Simulation summary

[r²SCAN molecular dynamics] bare amorphous Al2O3, recoil ejection of O from the surface, 1.11 nm² slab at 0 K, O launched at 12.44 eV along the outward normal from 0.71 Å below the top atom, 3 bonds to substrate Al, single run (remark: a learned potential made the glass): maximum attractive force on the departing O atom = 6.27 eV/Å, upward displacement of the O atom at maximum force = 1.07 Å, polar emission angle as the O comes clear of the surface = 29 deg, kinetic energy of O parallel to the surface at the moment of escape = 0.39 eV, E_kin of the slab at the instant the ejected O clears the surface = 1.20 eV, max. displacement in the slab as the O gets clear = 0.83 Å
[rev-vdW-DF2//r²SCAN+rVV10] β-Ga2O3(010) (clean surface), etch step *Ga + *OH + HF(g) → *Ga-F + H2O(g) (HF turning OH into H2O; once the site has reacted with 1 HF), simulation box with 1.37 nm² in-plane area (remark: not checked against measurements; includes a rearrangement after desorption; the surface is metastable, as it has a lower form): desorption energy E_des of the volatile product = 1.56 eV
[r2SCAN] O vacancy with added NH near the interface of monoclinic HfO2(001) on amorphous SiO2, distance from interface 1 into the amorphous SiO2: 6.2 Å (remark: one site in one model; shallow levels aren't counted): stable charge across the gap of monoclinic HfO2 = 0.00 e
[HSE06 (partly with r²SCAN force constants) + T-matrix and Boltzmann transport] monoclinic ZrO2 (P21/c), As on O's site, threefold O site, charge +5, As relaxed off the site, like an interstitial beside a vacancy, no free-carrier scattering, averaged over directions (remark: the same calculation in r2SCAN missed its lab check on dopants that give free carriers; the defect's scattering is probably a little low; the host's anharmonic force constants fit less well than usual): defect concentration giving Δκ_L/κ_L,0 = −10% at 300 K = 1.7e+19 cm^-3, defect concentration giving Δκ_L/κ_L,0 = −50% at 300 K = 2.8e+20 cm^-3
[LDA] polar orthorhombic (Pca21) HfO2 with La on 3.12% of the cation sites, Y on 3.12% of the cation sites and compensating vacancies on 1.56% of the O sites, stress-free, one quasi-random Hf30LaYO63 cell, uniform polarization reversal with the polar and spacer layers swapping roles (remark: not checked against measurements; the band's highest image may be no saddle; another path to the same state is lower): polarization reversal barrier = 133.2 meV per formula unit
[HSE06] Ge vacancy defect near the (001) Ge/Al2O3 interface, 3.3 Å deep on the Ge side of interface 1, upper Ge(001)/Al2O3, 4-fold Ge-bonded site, Fermi level at the valence-band maximum of Ge, relative to Ge (remark: one site in one model; the defect moves or rebonds away from this site; its rebonding leaves an atom further out short of a bond; a charge may be bound only by the small cell; not checked against measurements): formation energy (q = -1) = 2.21 eV
[optB88-vdW//rev-vdW-DF2] CH3NH(ads) → CH3N(ads) + H(ads) on Al-terminated D023-ZrAl3(110) (remark: the same calculation in rev-vdW-DF2 missed its lab check): forward activation barrier from the adsorbed reactant = 1.36 eV
[PBEsol on r²SCAN geometries] aluminium (No. 225), La diffusing by the vacancy mechanism, substitutional on the Al site, paired with V_Al (remark: not checked against measurements): activation energy for migration in three dimensions = 0.65 eV, highest transition-state energy among the impurity hops, referenced to the ground-state impurity–vacancy complex = 0.04 eV, E_b(solute–vacancy), with E_b > 0 for attraction = 0.60 eV
[HSE06] ZrSiO4 (I41/amd), Nb on Zr's site (remark: the carriers may be the host's own; a charge may not be stable; this method missed its lab check): lowest stable net charge = -1 e
[HSE06] wurtzite aluminium nitride, Li_{Al}-v_{N} associate, charge +2, spin 1/2, about Cs symmetry, nucleus: Al with 4 N at 1.89 to 1.90 Å, 2.87 Å from the atom with the most spin (remark: the isotropic part lacks core polarization): smallest-magnitude principal component of A(²⁷Al) = 7.68 MHz, principal ²⁷Al hyperfine coupling of second-largest magnitude = 7.68 MHz, largest-magnitude principal value of the ²⁷Al hyperfine tensor = 8.97 MHz
[RPBE//rev-vdW-DF2] Ir(Me-amd)(CO)2* → Ir(CH3NC(CH3)NCH2)(CO)2* + H* on Ir(111) with 6.2 CH3 nm⁻² preadsorbed, 1.61 nm² cell, Me-amd: N,N'-dimethylacetamidinate (remark: the reactant is unbound in this method, so this means little): forward activation barrier from the adsorbed reactant = 1.26 eV
[HSE06] diamond (carbon), N_{C}-N_{C} associate, charge +1, spin 1/2, about D3d symmetry, nucleus: C with 4 C at 1.54 Å, 4.36 Å from the atom with the most spin, mean of 6 alike: principal ¹³C hyperfine coupling constant of smallest magnitude = 0.20 MHz, ¹³C hyperfine principal value A_2 (intermediate in magnitude) = 0.32 MHz, largest-magnitude principal component of the carbon-13 HFC tensor = 0.87 MHz, core-polarization correction to the ¹³C Fermi-contact hyperfine coupling = -0.02 MHz
[harmonic transition-state theory on rev-vdW-DF2] the reaction CHCHCCHCHCHCC* → CHCHCCCHCHCC* + H* on Rh(100) (remark: this method missed its lab check on barriers; a much lower path may exist): log₁₀ of the forward rate constant k_f (s⁻¹) at 200 °C = 3.4, log₁₀ of the forward rate constant k_f (s⁻¹) at 300 °C = 5.3, log₁₀ of the forward rate constant k_f (s⁻¹) at 400 °C = 6.6, log10 k_b (s⁻¹ per site, unit coverages) at 300 °C = 4.9
[HSE06] H_i in a-In-Ga-O (In:Ga = 1:2), 180-atom cell, configuration 2 (remark: a learned potential made the glass; the activation energy is too high, to judge by measurements): long-range diffusion barrier relative to the most stable site, q = +1 = 1.19 eV
[PBEsol on r²SCAN geometries] bare Fe(100) surface, recoil ejection of Fe from the surface, out-of-plane outward kick to the highest-lying Fe, surface bonds 9 Fe-Fe, 0.65 nm² cell, T 0 K (remark: the same calculation in r2SCAN missed its lab check on differences between elements' cohesive energies): neutral Fe removal energy at frozen geometry = 6.18 eV
[r²SCAN-D4/SMD//B3LYP-D4] breaking of the Si-N bond in a cluster model of SiCN, SiF3-NHCH3, on reaction with H3PO4 in the aqueous phase, associative attack at 1 molar etchant, with 3 more water molecules included explicitly (remark: this method missed its lab check; in ωB97M-V/SMD it lies below a neighboring minimum, so is no barrier from that side): ΔG(TS4) vs. separated reactants (H transfer, 25 °C) = -73.5 kJ/mol
[LDA] Zn- and W-codoped o-Hf0.5Zr0.5O2 (Pca2₁), Zn at 6.25% and W at 6.25% of the cation sublattice, σ = 0, single SQS configuration, Hf14Zr14Zn2W2O64 (remark: not checked against measurements): average ion-clamped dielectric constant ε_∞ = 5.51
[HSE06 on r²SCAN geometries] amorphous mixed oxide of indium, gallium and zinc in the atomic proportions 10:1:1, In atom (bonded to 6 O at 2.10 to 2.37 Å), defect-free quenched configuration #6 (remark: such values missed their lab check, which had only other elements; a learned potential made the glass): ¹¹⁵In quadrupolar coupling constant C_Q = -194 MHz
[rev-vdW-DF2] solid Cr(C9H14Si)2 (C9H14Si has SMILES C[Si](C)(C)c1ccccc1), crystal of discrete molecules, P212121, 4 f.u. per primitive cell (remark: this method missed its lab check on differences between like compounds; this functional's sublimation energies depend on the pseudopotentials): vibrationless sublimation energy Δ_subE at 0 K = 122.1 kJ/mol, approximate solid-to-gas enthalpy change at 298 K (static energy change − 2RT) = 117.2 kJ/mol, cohesive energy of the crystal relative to unrelaxed molecules = 127.2 kJ/mol, monomer relaxation energy E(optimized) − E(crystal geometry) = -5.1 kJ/mol
[HSE06] Al-site Zn near the a-Al2O3/a-InGaZnO4 interface, within a-Al2O3, 0.4 Å beyond interface 2, first shell of 4 O (remark: one site in one model; shallow levels aren't counted): stable charge state at the VBM of amorphous InGaZnO4 = 1 e, defect charge state with the Fermi level at the conduction band edge of amorphous InGaZnO4 = -1 e
[TASK on r²SCAN geometries] InAlP2 (P-4m2) with Mg on 6.25% of the In sites (6.8×10²⁰ cm⁻³), ordered alloy, periodic array of neutral dopants, at the undoped r2SCAN lattice, no spin-orbit coupling (remark: not checked against measurements): folding-corrected band slope dE/dk at the Fermi surface relative to the undoped band's = 0.95, band-unfolding weight on the Fermi surface = 96 %, proportion of the band's wavefunction weight on Mg sites at E = E_F = 0.5 %, Fermi-surface band character from the original atom on the dopant site, before substitution = 1.0 %
[DD-PBE0 on r²SCAN geometries] Ir_i in amorphous Al2SiO5, 0 charge state, average over supercells (remark: not checked against measurements; a learned potential made the glass): activation barrier for moving 10 Å from the ground-state site = 2.12 eV
[r2SCAN] Sn at the [1-100](11-23) STGB in hcp Ru (tilt axis [1-100], boundary plane (11-23)), Ru substitutional site, 1.2 Å off the boundary plane, 1 solute/0.83 nm² (remark: this method missed its lab check): solute segregation energy, referenced to a substitutional site in bulk Ru (negative values favour segregation) = -0.79 eV
[RPBE//r²SCAN+rVV10] clean Ge(001)-2×1, reaction B2H6(g) → BH3* + BH3* (dissociative adsorption; the two halves go to neighbouring atoms of two dimers in one row) at whichever two nearby dimer atoms give the lowest path (bare Ge and bare Ge), 2.56 nm² cell (remark: not checked against measurements): reactant adsorption energy (negative if bound) = 0.15 eV, reaction energy with the separated reactants as the zero of energy, to the product = 0.64 eV, energy of the product at the best site found, relative to the separated reactants = 0.25 eV
[r²SCAN+rVV10//rev-vdW-DF2] SiH4 on NiSi(111) (Ni/Si termination) precovered by N,N′-diisopropylacetamidinate at 1.3 per nm², 1.54 nm² cell, iPr-amd: N,N'-diisopropylacetamidinate (remark: the same calculation in rev-vdW-DF2 missed its lab check on clean surfaces; an adsorbed state may be short-lived): energy of adsorption (negative = exothermic) = -0.32 eV
[PBEsol + non-self-consistent spin-orbit coupling on rescaled r²SCAN geometries] wolfram (No. 229), freestanding 1.12 nm thick membrane with (110) surface orientation, made, thickness: 5 atomic layers, top-side adsorbate: ordered N at 7 atoms/nm², temperature: 300 K, transport direction: [001] (remark: not checked against measurements): ballistic conductance divided by width (G_b/W) = 11.3 G₀/nm, Sharvin conductance per unit cross section G_Sh/A = 0.787 ×10¹⁵ S/m², specific ballistic conductance (G/A) divided by its bulk value = 0.884, conductivity relative to bulk at the same constant relaxation time = 0.616, ballistic conductance normalized to the clean-film value in the same crystallographic direction = 0.701
[r²SCAN on HSE06 geometries] baddeleyite-type hafnium(IV) oxide, Lu_{Hf}-Sc_{Hf} associate, charge -1, spin 1/2, about C1 symmetry, nucleus: Hf with 7 O at 2.03 to 2.27 Å, 3.87 Å from the atom with the most spin (remark: this charge is never the stable one): spin density integrated over the atom's Voronoi cell = -0.001 electrons
[r²SCAN-D4//ωB97X-D3(BJ)] gas-phase fragmentation AlCl2(hmds) → AlCl2 + hmds, hmds: bis(trimethylsilyl)amido (remark: not checked against measurements): bond dissociation energy D_0 = 4.57 eV
[HSE06] 4H-carborundum, Be_{Si}-Mg_{Si} associate, 4H polytype, charge -1, spin 1/2, on the hexagonal site of Si and the hexagonal site of Si, about C1 symmetry, nucleus: Mg with 4 C at 2.06 to 2.19 Å, part of the defect, 2.17 Å from the atom with the most spin (remark: may be spin-contaminated; the isotropic part lacks core polarization): smallest-magnitude principal value of the ²⁵Mg hyperfine tensor = 2.39 MHz, ²⁵Mg HFC principal component A_ii (middle in magnitude) = 7.17 MHz, ²⁵Mg principal hyperfine coupling constant of largest magnitude = 12.7 MHz
[r²SCAN on r²SCAN+rVV10 geometries] hydroxylated (0001) surface of hexagonal La2O3 with 10.0 OH groups per nm², surface O atom (bonded to H and 2 La; accepting an H bond from O; level with the adsorbate-free surface's top heavy atom) beside the adsorbed product of the step O-H* + O-AlEt2* → (O)2AlEt* + C2H6 (earlier: AlEt3 monomer binds at O-H and loses Et as C2H6), surface coverage 0.83 nm⁻² (remark: one of several forms of this termination; the surface is metastable, as it has a lower form; the product may have lower forms; a little less sure, as it converged slowly): Bader charge on O in the core-hole state, including the charge of the hole = -0.83 e
[r2SCAN] a-Ga-Zn-O (cation ratio Ga:Zn = 1:2), O atom (bonded to 1 Ga and 2 Zn; 3.88 Å from the defect) at an O vacancy holding one H (charge -1; as H on metal; the missing O was bonded to 1 Ga and 3 Zn; nearest metals Zn at 1.3 Å, Ga at 1.7 Å, Zn at 2.0 Å, Zn at 2.1 Å and Zn at 3.2 Å) (remark: such values missed their lab check; a learned potential made the glass; it may ionize in a larger cell; metals trap two of the electrons, and in HSE06 such forms are almost never as stable as charge +1): electric quadrupole coupling constant C_Q of the O-17 nucleus = 4.89 MHz, quadrupolar asymmetry parameter η_Q = 0.53
[optB88-vdW//rev-vdW-DF2] surface reaction AlH(CH3)2Cl* + RuCl3* ⟶ Al(CH3)2Cl* + RuHCl3* on the Al/Ru-terminated RuAl(110) slab (remark: the same calculation in rev-vdW-DF2 missed its lab check; an earlier saddle may be higher; the top lies below the separated reactants or products): barrier height from the separately adsorbed reactants = -0.19 eV